{"formula": "Cs3Ag3P2", "sg": "R-3m", "xc": "PBE", "magnetic moment [μB/atom]": 0.00}
{"formula": "Mn2Fe2NiIr3", "sg": "P4mm", "xc": "r2SCAN", "maximum atomic magnetic moment μ_max [μB]": 3.77, "μ_0M [T]": 0.03, "unsigned degree of spin polarisation at E_F [%]": 28, "lowest energy among non-FM spin configurations, referenced to FM [meV per magnetic atom]": -29}
{"formula": "V3BrCl5", "sg": "P31m", "xc": "HSE06", "theoretical direct band gap [eV]": 4.12}
{"formula": "BaAl2Se2S2", "sg": "Cccm", "xc": "HSE06", "average volume per atom [Å3/atom]": 27.7}
{"formula": "Sr2HfReO6", "sg": "P2_1/c", "xc": "r2SCAN", "average volume per atom [Å3/atom]": 13.1}
{"formula": "Pr5Ru2O12", "sg": "C2/m", "xc": "r2SCAN", "E_form [eV/atom]": -2.84}
{"formula": "CuZnO2", "sg": "Pmma", "xc": "r2SCAN", "maximum atomic magnetic moment μ_max [μB]": 0.56, "μ_0M [T]": 0.00, "lowest energy among non-FM spin configurations, referenced to FM [meV per magnetic atom]": -122}
{"formula": "Rb3LaF6", "sg": "P42/mcm", "xc": "HSE06", "theoretical energy gap [eV]": 7.02}
{"formula": "matlockite-type bismuth oxyiodide", "xc": "HSE06+D3", "magnetic moment [μB/atom]": 0.00}
{"formula": "NaInSn2", "sg": "P212121", "xc": "r2SCAN", "average volume per atom [Å3/atom]": 30.0}
{"formula": "Ba2CdTl2Pb", "sg": "P3m1", "xc": "r2SCAN", "magnetic moment [μB/atom]": 0.00}
{"formula": "AgNbO3", "sg": "Pm-3m", "xc": "r²SCANh", "E_form [eV/atom]": -2.07}
{"formula": "YbCO", "sg": "C2/m", "xc": "r²SCAN+rVV10", "theoretical direct band gap [eV]": 0.33}
{"formula": "HfTiO4", "sg": "Cmmm", "xc": "r2SCAN", "magnetic moment [μB/atom]": 0.00}
{"formula": "MnPt(CN)2", "sg": "R-3m", "xc": "PBEsol", "maximum atomic magnetic moment μ_max [μB]": 3.60, "μ_0M [T]": 0.00, "unsigned degree of spin polarisation at E_F [%]": 0.0, "lowest energy among non-FM spin configurations, referenced to FM [meV per magnetic atom]": -97}
{"formula": "CaCu4Ge2", "sg": "I4/mcm", "xc": "r2SCAN", "crystallographic density D_x [g/cm³]": 6.75, "energy above the convex hull of competing phases [meV atom⁻¹]": 68, "cohesion energy [eV/atom]": 3.86, "density of states at the Fermi level [per eV per atom]": 0.27}
{"formula": "KBi2O3Cl", "sg": "P6mm", "xc": "r²SCAN+rVV10", "crystallographic density D_x [g/cm³]": 4.92, "energy above the convex hull of competing phases [meV atom⁻¹]": 145, "cohesion energy [eV/atom]": 3.71}
{"formula": "vanadium antimonate", "sg": "I4_1md", "case": "start: HSE06", "xc": "G₀W₀@HSE06", "E_g (G0W0/HSE06) [eV]": 2.16, "smallest same-spin direct gap from G0W0 on top of HSE06 [eV]": 2.77, "CBM spin splitting ΔE_CBM (G₀W₀/HSE06) [eV]": 0.27, "VBM spin splitting (G0W0, HSE06 starting point) [eV]": 2.14}
{"formula": "C2H3N2Cl2", "sg": "P-1", "xc": "r²SCAN+D4", "crystallographic density D_x [g/cm³]": 1.71}
{"formula": "melilite-type Ca2MgGe2O7", "xc": "r²SCANh", "average volume per atom [Å3/atom]": 13.6}
{"formula": "Na3Li3Al2F12", "sg": "Ia-3d", "measured": "density = 2.78 g/cm³ (cryolithionite)", "xc": "r²SCAN+rVV10", "crystallographic density D_x [g/cm³]": 2.88, "energy above the convex hull of competing phases [meV atom⁻¹]": 0, "cohesion energy [eV/atom]": 4.80}
{"formula": "Cs4AuCl3", "sg": "Pm-3m", "xc": "HSE06", "theoretical direct band gap [eV]": 3.54}
{"formula": "Mg2ScAlS5", "sg": "P-3m1", "xc": "r2SCAN", "average volume per atom [Å3/atom]": 20.2}
{"formula": "BaLu2F8", "sg": "I222", "xc": "PBE", "E_form [eV/atom]": -3.94}